Calculated properties

La8AgCu2 (C2/m) | PET-MAD-S 1.6 (machine-learned potential) | heat of formation: -0.07 eV per atom
HfTi6Sn4 (R-3m), (10-11) face, d_slab = 9.5 Å | PBEsol | work function φ: 3.88 eV
Al3As2Sb (Pmn21) | HSE06 | calculated largest energy gap near the Fermi level: 1.351 eV | calculated highest occupied to lowest unoccupied eigenvalue gap: 1.351 eV
Ir2NiO6 (P42/mnm), (100) surface, 6.6 Å film | PBEsol | magnetic moment: 0.17 μ_B/atom